DFT results

compound  space group  case  theory  mean outward displacement of first-shell atoms from the defect site [angstrom]  greatest distance moved by any host atom [angstrom]
manganese bismuth telluride MnBi$_{2}$Te$_{4}$  R$\bar{3}$m  neutral Mn vacancy, 28 atoms/cell  PBE+D3(BJ)  0.005  0.256
ordered RuGa$_{0.5}$Al$_{0.5}$  P4/mmm  neutral Ru vacancy, 32 atoms/cell  DFT-PBEsol  -0.015  0.025
lacunar spinel Ta$_{4}$GaSe$_{8}$  -  neutral Se vacancy (4-fold site), 26 atoms/cell  DFT (r2SCAN)  -0.059  0.666
zirconium molybdenum carbide Zr$_{4}$MoC$_{5}$  R$\bar{3}$m  neutral Zr vacancy (site 1 of 2), 30 atoms/cell  DFT-PBE  0.084  0.274
CuLaOS  P4/nmm  neutral La vacancy, 32 atoms/cell  DFT-PBEsol  0.203  0.204
NbSSe  P-6m2  neutral S vacancy, 24-atom cell  PBE+D3(BJ)  0.154  0.441
Heusler SnFe$_{2}$Ti  -  neutral Ti vacancy, 32 atoms/cell  DFT-PBE  0.008  0.038
magnesium indium aluminum oxide MgInAlO$_{4}$  R3m  neutral In on the Al site, 28 atoms/cell  DFT-PBEsol  0.180  0.204
intermetallic Co$_{2}$Zn$_{11}$  I$\bar{4}$3m  neutral Zn vacancy (site 2 of 3), 26 atoms/cell  DFT-PBEsol  -0.088  0.229
hafnium tin sulfide HfSnS$_{4}$  P3m1  neutral S vacancy (site 3 of 4), 24 atoms/cell  r²SCAN+D3(BJ)  0.061  0.065
NbWB4  P-6m2  neutral Nb vacancy, 48-atom cell  DFT-PBE  -0.015  0.052
W2S2SeTe  P3m1  neutral Se-on-Te antisite, 24-atom cell  r²SCAN+D3(BJ)  -0.028  0.029